- amorphous SiO$_2$ with 4.1 OH per 100 Å² of surface, reaction O-H* + Si2H6 → O-SiH2(SiH3)* + H2, 1.45 nm² cell, gas at 10 Pa: transition-state theory on optB88-vdW//r2SCAN+rVV10 (remark: r2SCAN+rVV10 missed its lab check on sticking probabilities; one patch of a glass that a learned potential made; the slab has a lower form) log10 of the net rate per site in s⁻¹, ignoring competing reactions (150 °C) -10.1, log10 of the net rate per site in s⁻¹, ignoring competing reactions (250 °C) -8.3, log10 of the net rate per site in s⁻¹, ignoring competing reactions (350 °C) -7.0, log10 of the net rate per site in s⁻¹, ignoring competing reactions (450 °C) -6.1
- a-HfO$_2$ on a-InGaZn$_4$O$_7$, O atom (bonded to 2 Zn at 2.02 to 2.04 Å and 2 Hf at 2.11 to 2.20 Å; 0.6 Å into the amorphous InGaZn4O7 from the interface) in a stack: r2SCAN ΔSCF on HSE06 geometries (remark: atoms' shifts narrowly missed their lab check; one small model of the interface) core-level O 1s binding-energy shift (relative to the mean line inside the amorphous InGaZn4O7) -0.12 eV
- the gas-phase dissociation GeH2Ph⁻ → GeH2⁻ + Ph: ωB97M-V//ωB97X-D3(BJ) (remark: not checked against measurements) dissociation energy at 0 K 3.32 eV
- Si$_2$H$_6$ adsorption complex on clean Ta(110), coverage 0.81 per nm², reacted: split into Si2H2 (on Ta) and 4 × H (on Ta), 4 Si-H bonds opened: vdW-DF2 (remark: the same calculation in r2SCAN+rVV10 missed its lab check) reactive adsorption energy from the gas (negative if exothermic) -4.43 eV
- the reaction CHC* → C2* + H* on Si-terminated C49-TiSi2(021) (axes a < c < b): RPBE//rev-vdW-DF2 activation barrier from the adsorbed reactant 1.34 eV
- isolated neutral Tl–Bi atom pair, lowest electronic state found, relative to the separate atoms: scalar-relativistic MP2 (remark: not checked against measurements; lacks spin-orbit coupling, which matters here) interaction energy (1.2 Å apart) 181.9 eV, interaction energy (1.3 Å apart) 117.4 eV, interaction energy (1.4 Å apart) 76.05 eV, interaction energy (1.5 Å apart) 49.30 eV, interaction energy (1.6 Å apart) 31.86 eV, interaction energy (1.8 Å apart) 12.87 eV
- CHCC* dissociation into CHC* and C* on Ru(10$\bar{1}$1): harmonic transition-state theory on optB88-vdW//rev-vdW-DF2 (remark: the same calculation in rev-vdW-DF2 missed its lab check on barriers) log10 of the forward rate constant in s⁻¹ (200 °C) 2.4, log10 of the forward rate constant in s⁻¹ (300 °C) 4.3, log10 of the forward rate constant in s⁻¹ (400 °C) 5.6, log10 of the backward rate constant in s⁻¹ (300 °C, per site at unit coverages) -2.5
- surface-bound SiH$_3$SiHSiH$_3$ on silicon-terminated CoSi$_2$(111): rev-vdW-DF2 (remark: this method missed its lab check; a bond is so stretched that an adsorbate may be little more than its pieces; some starts fell apart, so it may be short-lived) formation energy (against SiH4(g) and H2(g)) -1.52 eV
- trigonal lithium metaniobate, interstitial N atom ($\mathrm{N_{i}}$): r²SCAN (remark: this charge state isn't settled) distance from the N atom to its nearest neighbour, O (charge +5) 1.27 Å, distance from the N atom to its nearest neighbour, O (charge +2) 1.34 Å, distance from the N atom to its nearest neighbour, O (charge 0) 1.32 Å, distance from the N atom to its nearest neighbour, O (charge -1) 1.43 Å, distance from the N atom to its nearest neighbour, Li (charge -3) 2.06 Å
- a free-standing (-111) film of 6 cation layers cut from monoclinic (P21/c) Hf0.5Zr0.5O2, Hf and Zr in alternate planes, bare, doped with 1 Sr for Hf and 1 O vacancy per 44 Å² cell, dopants in the second cation layer: one-shot HSE06 on r2SCAN+rVV10 orbitals and geometries (remark: not checked against measurements; includes a move of the O vacancy to the surface) solution energy (taking up rock-salt SrO and giving off monoclinic HfO2) 0.867 eV per Sr
- B1 La1 N1 Ni1 (P4/nmm), r2SCAN structure: LAK + Boltzmann transport with a constant mean free path (remark: not checked against measurements) transverse orbital magnetoresistance Δρ/ρ (averaged over three axes, with field times mean free path at 100 T nm) 1.6 %, transverse orbital magnetoresistance Δρ/ρ (averaged over three axes, with field times mean free path at 1000 T nm) 35 %, longitudinal orbital magnetoresistance Δρ/ρ (averaged over three axes, with field times mean free path at 100 T nm) 0.67 %, longitudinal orbital magnetoresistance Δρ/ρ (averaged over three axes, with field times mean free path at 1000 T nm) 13 %
- C-type yttrium sesquioxide, interstitial Ge atom ($\mathrm{Ge_{i}}$), in the lowest form on its migration path: r²SCAN (remark: a rival form or path lies close; not checked against measurements) relaxation volume (charge 0) 18.1 Å³
- ionizing collision of an electron with a free YS molecule yielding Y + S⁺ + 2e: ωB97M-V//ωB97X-D3(BJ) (remark: not checked against measurements; an atom's spin-orbit lowering may be too small) thermochemical threshold energy at 0 K 15.51 eV
- gaseous SiPh(OMe)2⁺, cation of: dimethoxo(phenyl)silicon: ωB97M-V//ωB97X-D3(BJ) ground-state spin multiplicity 1
- one Pt atom on free-standing monolayer 1T-PtS2 with two S vacancies, one in each face and as close as they can be, where it lands: r2SCAN+rVV10 (remark: this method missed its lab check) distance from the sheet's mid-plane 1.52 Å
- amorphous Al$_2$O$_3$ with 7.2 OH per 100 Å² of surface, Mo(CO)6 adsorbed on a full inhibitor layer of methanesulfonic acid (bound by MeSO3H + OH* → CH3SO3* + H2O; 3.6 per nm²), less one molecule per cell,, 1.11 nm² cell, gas at 10 Pa: transition-state theory on optB88-vdW//r2SCAN+rVV10 (remark: not checked against measurements; one patch of a glass that a learned potential made; the slab has a lower form; with estimated vibrations) log10 of the equilibrium fractional coverage by the intact molecule, ignoring reactions (250 °C) -5.3